Calculated properties

r²SCAN gives Rh on Al's site in IrAl (Pm-3m) (remark: not checked against measurements; the ideal crystal is unstable in this method; may not be converged with the cell's size) a dissolution energy of Rh with elemental bulk Rh and Al as reference states of 2.91 eV.

r²SCAN gives a Pt_Nb center in niobium(IV) carbide (Fm-3m) (chemical potentials bounded by the elemental phases or spontaneous vacancy formation, competing compounds not considered) (remark: not checked against measurements) a dissolution energy of Pt from bulk Pt (Nb-rich) of 3.72 eV and a dissolution energy of Pt from bulk Pt (C-rich) of 3.65 eV.

DD-PBE0 on r2SCAN geometries gives an La atom inserted into amorphous MgAl2O4 (charge state q = +3, electron chemical potential at midgap, average over the cells' most stable sites) (remark: not checked against measurements; a learned potential made the glass) an E_sol vs. isolated La atom of -8.48 eV.

r2SCAN+rVV10 on rescaled r2SCAN geometries predicts that phosphorus trapped by the silicon vacancy in cobalt disilicide (Fm-3m) (P coordination: 4 Co + 6 Si, incl. E_f of the Si vacancy, μ_P from P2(g), μ_Si from elemental Si) (remark: not checked against measurements) has an energy of solution ΔE_sol (ZPE not included) of -1.13 eV and an E_sol incl. r2SCAN ZPE of -1.09 eV.

PBEsol on r2SCAN geometries predicts that a Cr_i center in Ti2AlN (P6_3/mmc) (remark: not checked against measurements) has a solution energy of Cr relative to bulk Cr of 3.37 eV.

r²SCAN gives an Ag_Al center in ScAl (Pm-3m) (chemical potentials bounded by the elemental phases or spontaneous vacancy formation, competing compounds not considered) (remark: not checked against measurements) a dissolution energy of Ag from bulk Ag (Sc-rich) of -0.55 eV and a dissolution energy of Ag from bulk Ag (Al-rich) of 0.43 eV.

optB86b-vdW on r2SCAN geometries gives an Ag_Si center in niobium disilicide (P6_222) (remark: not checked against measurements) a dissolution energy of Ag with elemental bulk Ag and Si as reference states of 2.05 eV.

r2SCAN+rVV10 on r2SCAN geometries gives an extra Pd atom in amorphous Si3N4 (charge +1, Fermi level at mid-gap, mean over cells' lowest sites) (remark: not checked against measurements; a learned potential made the glass; the guest binds to a flaw of the glass in some cells) a solution energy referenced to bulk Pd of 2.00 eV and an E_sol vs. isolated Pd atom of -2.44 eV.

optB86b-vdW on r2SCAN geometries predicts that an Al_Si center in trinickel silicide (Pm-3m) (chemical potentials bounded by the elemental phases or spontaneous vacancy formation, competing compounds not considered) (remark: not checked against measurements) has a dissolution energy of Al from bulk Al (Ni-rich) of -1.78 eV and a dissolution energy of Al from bulk Al (Si-rich) of 0.02 eV.

r²SCAN gives an extra Y atom in porous organosilicate glass (SiCOH) with two methyl groups to three Si (charge +2, Fermi level at mid-gap, mean over cells' lowest sites) (remark: not checked against measurements; the glass is a bond-switching model) a solution energy referenced to bulk Y of 1.10 eV and an E_sol vs. isolated Y atom of -3.01 eV.

PBEsol on r2SCAN geometries predicts that a Sn_N center in tungsten mononitride (Pm-3m) (chemical potentials bounded by the elemental phases or spontaneous vacancy formation, competing compounds not considered) (remark: not checked against measurements) has a dissolution energy of Sn from bulk Sn (W-rich) of 5.02 eV and a dissolution energy of Sn from bulk Sn (N-rich) of 6.11 eV.

r²SCAN gives phosphorus trapped by the nitrogen vacancy in titanium mononitride (Fm-3m) (P neighboring 6 Ti, incl. N vacancy formation, μ_P from P2(g), μ_N from pure N) (remark: not checked against measurements) an energy of solution ΔE_sol (ZPE not included) of 3.52 eV and an E_sol (with ZPE) of 3.58 eV.

r²SCAN predicts that a Sn_Ta center in tantalum mononitride (P-62m) (most stable of the symmetry-inequivalent sites) (remark: not checked against measurements; may not be converged with the cell's size) has a dissolution energy of Sn with elemental bulk Sn and Ta as reference states of 4.21 eV.

r²SCAN gives an In_Mo center in molybdenum monophosphide (P-6m2) (remark: not checked against measurements) a dissolution energy of In with elemental bulk In and Mo as reference states of 4.11 eV.

RPBE on rescaled r2SCAN geometries predicts that fluorine trapped by the tungsten vacancy in tungsten silicide (I4/mmm) (F neighboring 1 Si, incl. W vacancy formation, μ_F from F2(g), μ_W from pure W) (remark: not checked against measurements; vacancy energies converge slowly with the cell's size in this crystal) has an energy of solution ΔE_sol (ZPE not included) of 1.70 eV and an E_sol incl. r2SCAN ZPE of 1.74 eV.

PBEsol on r2SCAN geometries gives a Zr_Si center in rhodium monosilicide (Pnma) (remark: not checked against measurements) a dissolution energy of Zr with elemental bulk Zr and Si as reference states of 1.75 eV.

RPBE on rescaled r2SCAN geometries gives P bound to a monovacancy in titanium (P6_3/mmc) (P coordinated by 12 Ti, vacancy formation energy included, P from PH3 releasing H2) (remark: not checked against measurements) an energy of solution ΔE_sol (ZPE not included) of -1.42 eV and an E_sol incl. r2SCAN ZPE of -1.61 eV.

RPBE on r2SCAN geometries gives an Si atom inserted into amorphous ZrB2 (largest interstitial voids as initial sites, relaxed, arithmetic mean over sites) (remark: not checked against measurements; a learned potential made the glass) a solution energy referenced to bulk Si of 0.31 eV.

RPBE on r2SCAN geometries gives a Nb_Re center in rhenium (P6_3/mmc) (remark: not checked against measurements) a solution energy of Nb relative to bulk Nb of 0.61 eV.

r²SCAN predicts that a Nb_Ti center in titanium monosilicide (Pnma) (chemical potentials bounded by the elemental phases or spontaneous vacancy formation, competing compounds not considered) (remark: not checked against measurements) has a dissolution energy of Nb from bulk Nb (Ti-rich) of 0.25 eV and a dissolution energy of Nb from bulk Nb (Si-rich) of -1.36 eV.

PBEsol on rescaled r2SCAN geometries gives chlorine trapped by the boron vacancy in tantalum diboride (P6/mmm) (chlorine uptake from gaseous Cl2 at a site bordered by 1 B, counting the cost of creating the vacancy by moving one B to its elemental phase) (remark: not checked against measurements; the real crystal is probably full of vacancies, unlike this ideal one) an energy of solution ΔE_sol (ZPE not included) of 8.09 eV and an E_sol incl. r2SCAN ZPE of 8.13 eV.

r2SCAN+rVV10 on r2SCAN geometries gives an extra W atom in amorphous GeS2 (charge +2, Fermi level at mid-gap, mean over cells' lowest sites) (remark: not checked against measurements; a learned potential made the glass; the guest binds to a flaw of the glass in some cells) a solution energy referenced to bulk W of 0.45 eV and an E_sol vs. isolated W atom of -7.90 eV.

r²SCAN gives an In_B center in zirconium boride (P6/mmm) (remark: not checked against measurements; may not be converged with the cell's size) a dissolution energy of In with elemental bulk In and B as reference states of 6.62 eV.

PBEsol on rescaled r2SCAN geometries gives Br bound to a monovacancy in aluminium (Fm-3m) (Br neighboring 12 Al, incl. vacancy formation, μ_Br from Br2(g)) (remark: not checked against measurements) an energy of solution ΔE_sol (ZPE not included) of 1.46 eV and an E_sol incl. r2SCAN ZPE of 1.47 eV.

PBEsol on r2SCAN geometries gives a Cd_N center in divanadium nitride (P-31m) (lowest of the nonequivalent sites, elemental-reference or zero-vacancy-energy bounds for the rich limits, equilibrium with other compounds disregarded) (remark: not checked against measurements) a dissolution energy of Cd from bulk Cd (V-rich) of 6.37 eV and a dissolution energy of Cd from bulk Cd (N-rich) of 9.74 eV.

optB86b-vdW on r2SCAN geometries gives an In_Ti center in RuTi (Pm-3m) (remark: not checked against measurements) a dissolution energy of In with elemental bulk In and Ti as reference states of 1.32 eV.

DD-PBE0 on r2SCAN geometries gives an extra La atom in porous OSG (SiCOH) with CH3:Si = 2:3 (charge state q = +1, electron chemical potential at midgap, average over the cells' most stable sites) (remark: not checked against measurements; the glass is a bond-switching model) an E_sol vs. isolated La atom of -5.05 eV.

PBEsol on r2SCAN geometries gives an Hf atom inserted into amorphous HfO2 (charge state q = +4, electron chemical potential at midgap, average over the cells' most stable sites) (remark: not checked against measurements; a learned potential made the glass; the glass settled further in some cells) a solution energy referenced to bulk Hf of -4.36 eV and an E_sol vs. isolated Hf atom of -11.42 eV.

RPBE gives P trapped at a vacancy in Co (Fm-3m) (ferromagnetic, P next to 12 Co, including the vacancy's formation, P taken from PH3 with release of H2) (remark: not checked against measurements) an energy of solution ΔE_sol (ZPE not included) of -0.30 eV and an E_sol (with ZPE) of -0.50 eV.

r²SCAN gives an La atom inserted into amorphous Ti38B25N37 (largest interstitial voids as initial sites, relaxed, arithmetic mean over sites) (remark: not checked against measurements; a learned potential made the glass) a solution energy referenced to bulk La of -0.15 eV.

r2SCAN+rVV10 on r2SCAN geometries gives an extra Ta atom in organosilicate glass (SiCOH) with two methyl groups to three Si (charge +1, Fermi level at mid-gap, mean over cells' lowest sites) (remark: not checked against measurements; the glass is a bond-switching model) a solution energy referenced to bulk Ta of 3.66 eV and an E_sol vs. isolated Ta atom of -4.64 eV.

PBEsol on r2SCAN geometries predicts that a K_Nb center in niobium subnitride (P-31m) (chemical potentials bounded by the elemental phases or spontaneous vacancy formation, competing compounds not considered) (remark: not checked against measurements) has a dissolution energy of K from bulk K (Nb-rich) of 5.34 eV and a dissolution energy of K from bulk K (N-rich) of 3.73 eV.